We ran r2SCAN+rVV10 on Zn<sub>2</sub>InGaTe<sub>4</sub> (Ama2, No. 40) and found that its density is 5.63 g/cm³, its energy above competing phases is 117 meV/atom and its cohesive energy is 2.75 eV/atom.
When TlAgS (Cmcm, No. 63) is calculated with r2SCAN+rVV10, the volume is 25.1 Å³ per atom.